Within HSE, PbLaO2Cl in P21/m is found to have a computed band gap of 4.24 eV.
Within HSE, C13SbN2H11Br2 in Cm is found to have a computed band gap of 2.87 eV.
PtYP in P6_3/mmc was studied in HSE, where its computed band gap equals 0.00 eV.
Within r²SCAN, SnAl2Y2 in Cmmm is found to have a computed band gap of 0.00 eV.
AgPd2Ba4 in Cm was studied in r²SCAN, where its computed band gap equals 0.00 eV.
Within HSE, Ga2Ag2TeS3 in C2 is found to have a computed band gap of 1.91 eV.
SrMn2P2O8 in P-1 was studied in HSE, where its computed band gap equals 5.00 eV.
Within HSE, AuLaO2 in P6_3/mmc is found to have a computed band gap of 3.74 eV.